Computed values

PBE run on Ga₃N₂As (Imm2) finished: electronic DOS in a window of about ±0.2 eV centered on the Fermi energy = 0.048 states/eV per atom
PBE+D3(BJ) run on InVN2Cl2 (Cm) finished: theoretical Eg = 1.37 eV
Stillinger-Weber (force field) run on Cd4SSeTe2 (Pm), -0.5% uniaxial strain along [010] finished: mean atomic volume = 29.9 Å^3/atom
PBEsol run on BaSrIrO₄ (I4mm), +3% shear strain between [110] and [001] finished: electronic DOS in a window of about ±0.2 eV centered on the Fermi energy = 0.533 states/eV per atom, ΔE vs. the undeformed cell = 2.113 meV atom⁻¹, shear stress τ = 1.570 GPa